DFT results

reaction Pt(CH3)3(Cp)* → Pt(CH3)3* + (Cp)* on Si-terminated PtSi(011) (axes b < a < c) precovered with 3.8 N(CH3)2 per nm², 1.58 nm² of surface per periodic cell | rev-vdW-DF2 (remark: DFT didn't follow the whole path) | length of the breaking Pt-C bond in the transition state 3.47 Å | magnitude of the imaginary vibrational wavenumber at the saddle point, slab kept rigid 43 1/cm | net QTAIM charge on the adsorbate in the transition state -1.11 e | ZPE correction to the forward barrier -0.10 eV
WSi2 (I4/mmm, No. 139), interstitial C, another low-energy site, C with 2 W and 4 Si neighbors, 1.61 Å from the nearest ideal W lattice position | r²SCAN | smallest ħω of the three localized C modes in a rigid host lattice 40 meV | intermediate ħω of the three localized C modes in a rigid host lattice 57 meV | highest vibrational mode energy ħω of C (host atoms fixed) 136 meV
H-covered Si(111), reaction Cl(g) + H* → HCl(g) (abstraction by a radical) at a surface Si atom, 1.15 nm² cell | r²SCAN+rVV10 (remark: a state is metallic, and so sensitive to the k-mesh; other bonds change too) | TS bond length of the new Cl-H bond 1.96 Å | saddle-point distance R(Si···H) of the bond broken in the reaction 1.54 Å | lower limit on ν_i of the TS imaginary mode 337 1/cm
amorphous Al2O3/amorphous InGaZnO4 heterostructure, O atom (bonded to 1 Ga at 1.80 Å, 1 In at 2.07 Å and 1 Zn at 2.16 Å; 4.2 Å from the defect's centre; 5.0 Å into the amorphous InGaZnO4 from the interface) at C on O's site with added H (charge +7; 2.8 Å into the amorphous InGaZnO4 from the interface) in a stack | r²SCAN ΔSCF on HSE06 geometries (remark: atoms' shifts narrowly missed their lab check; one small model of the interface; includes a wider rearrangement of the stack; an unsure alignment; atoms move off their sites) | XPS binding-energy shift of O 1s from the same atom's defect-free value 1.09 eV
Nb, Ru–vacancy pair moving on the Nb sublattice, path: the lowest for long-range travel | PBEsol (remark: this method makes the host too soft in shear; a loosely converged saddle; an unconfirmed saddle; this method missed its lab check) | E_m(ΔV/V_0 = -1.5%, hydrostatic strain) 1.648 eV | E_m(ΔV/V_0 = +1.5%, hydrostatic strain) 1.618 eV | E_m at -2% biaxial (110) in-plane strain, most favourable orientation 1.548 eV | E_m at +2% biaxial (110) in-plane strain, most favourable orientation 1.558 eV | diffusion barrier for the most favourable orientation under uniaxial [100] loading, strain -1% 1.630 eV | diffusion barrier for the most favourable orientation under uniaxial [100] loading, strain +1% 1.629 eV
gas-phase dissociative ionization e⁻ + HfEt(NMe2)2 → HfEt(NMe2) + NMe2⁺ (rearranged) + 2 e⁻ | ωB97M-V//ωB97X-D3(BJ) (remark: not checked against measurements; the spin-orbit correction may lower a closed shell slightly too much) | thermodynamic threshold energy at 0 K 9.52 eV
β-Si3N4(0001) with 6.0 NH2 and 6.0 NH per nm², reaction Si-N-H* + Ti(NMe2)4 → Si-N-Ti(NMe2)3* + HNMe2 (next cycle's ligand exchange; following N-H* + SiCl4 → N-SiCl3* + HCl and then N-SiCl3* + NH3 → N-SiCl2(NH2)* + HCl and then N-SiCl2(NH2)* + NH3 → N-SiCl(NH2)2* + HCl and then N-SiCl(NH2)2* + NH3 → N-Si(NH2)3* + HCl; the grafted Si is bonded to one NH of the surface), 1.50 nm² cell | transition-state theory on r²SCAN+rVV10 (remark: this method missed its lab check on barriers) | log_10 k(100 °C) for barrier crossing by the adsorbed reactant (k in s⁻¹) 4.6 | log_10 k(200 °C) for barrier crossing by the adsorbed reactant (k in s⁻¹) 6.1 | log_10 k(300 °C) for barrier crossing by the adsorbed reactant (k in s⁻¹) 7.1 | log_10 k(400 °C) for barrier crossing by the adsorbed reactant (k in s⁻¹) 7.8
reaction AlCl* → Al* + Cl* on Al/Rh-terminated RhAl(110) precovered with 4.9 AlCl per nm², 1.01 nm² of surface per periodic cell | harmonic transition-state theory on optB88-vdW//rev-vdW-DF2 (remark: the same calculation in rev-vdW-DF2 missed its lab check on clean surfaces' barriers; the barrier may be too high, as the path starts above the reactants' lowest state; any barrier to entering the layer is left out) | base-10 logarithm of the reaction probability per incident gas molecule at 300 °C, if not blocked by the layer 0.0
MgF2 (bulk) (P42/mnm), etch reaction MgF2(s) + CH3COOH(g) → MgF(CH3COO)(g) + HF(g) | ωB97M-V//r²SCAN+rVV10 (remark: only r2SCAN+rVV10 has a lab check's verdict) | net reaction energy per atom removed 3.71 eV
bare Ge(100) slab with p(2×2) dimer buckling, Se atom (in HSe; bonded to H, and to Ge of the surface) of reacted H2Se (split into HSe (on Ge) and H (on Ge)), coverage = 0.78/nm2 | HSE06 ΔSCF on r²SCAN+rVV10 geometries (remark: not checked against measurements; other products may be lower) | E_B(Se 3d5/2) − E_B(Se 3d5/2 of Se bonded to 2 H in gas-phase H2Se) -3.47 eV
zinc substituting for silicon near the interface of amorphous SiO2 on amorphous InGaZnO4, model 2, 5.7 Å from interface 2 in a-SiO2, coordinated by 4 O | HSE06 (remark: one site in one model; shallow levels aren't counted) | equilibrium trap charge state with E_F at E_v of a-InGaZnO4 0.00 e | q(E_F = E_CBM), a-InGaZnO4 -2 e
Nb4N3 (I4/mmm, No. 139), La diffusing by the vacancy mechanism, substitutional on the Nb site, paired with V_Nb | optB86b-vdW on r²SCAN geometries (remark: the same calculation in r2SCAN missed its lab check) | Q at fixed vacancy concentration 3.11 eV